DFT results

According to PBEsol on r²SCAN+rVV10 geometries, an m-HfO₂ (1̄11) slab in vacuum (P21/c, 6 cation layers) (bare, doped with 1 Ti for Hf per 44 Å² cell, dopants in the second cation layer) (remark: the same calculation in r2SCAN+rVV10 missed its lab check) has a segregation energy ΔE_seg with respect to the slab's middle layers (negative values favour segregation) of 0.017 eV per Ti.

At the one-shot HSE06 on r²SCAN+rVV10 orbitals and geometries level, a free-standing (100) slab of polar orthorhombic (Pca21) ZrO₂ with 6 cation layers (polar axis c, 1×2 cell, bare, doped with 1 Ti for Zr per 51 Å² cell, dopants in the outermost cation layer) (remark: the same calculation in r2SCAN+rVV10 missed its lab check; includes the doped film's leaving its phase with the dopants in the middle) shows a segregation energy ΔE_seg with respect to the slab's middle layers (negative values favour segregation) of -0.093 eV per Ti.